Computed values

Ce-doped m-HfO2 (P21/c), 6.25 cat% Ce, εxx = εyy = 0% referred to the polar phase's (111) plane, this phase's own lowest-energy orientation, one SQS realization, Hf30Ce2O64 / r2SCAN+rVV10 (remark: not checked against measurements; the monoclinic phase is strongly distorted) / theoretical VBM–CBM gap (counting any defect levels): 2.52 eV